Computed values

Calculations on ordered Zr1.5Ti1.5VC2N2 (P2/m) with revTPSS (remark: doubtful: it includes the strain energy of another functional's geometry) yield an energy of mixing from Ti3VC2N2 and Zr3VC2N2 in the R-3m structure of 50.08 meV/atom.